DFT results

Task: estimate the r2SCAN result for a PtBi contact on ZnO(10-10).
Answer: specific interface energy γ_i 1.23 J/m²

Q: What does r2SCAN+rVV10 give for Fm-3m Pt(100) on Cmc21 Ca3Ti2O7(100)?
A: The smallest cross-interface atomic separation is 2.12 angstrom and the interface dipole Δ is 3.68 eV.

Q: What does r2SCAN with HSE06 band edges give for crystalline Hf in contact with a-HfSiO4, with 7 O/nm² at the interface (remark: a learned potential made the glass; doubtful)?
A: The p-type Schottky barrier is 4.825 eV.

Q: What does r2SCAN+rVV10 give for the Sc(0001)/NbB(111) (CrB type) interface?
A: The interfacial work of separation is 3.87 J/m², the adhesion energy W_ad (capped at twice the metal's surface energy) is 3.00 J/m², the equilibrium wetting angle θ_eq is 0 deg and the interface spacing is 1.89 angstrom.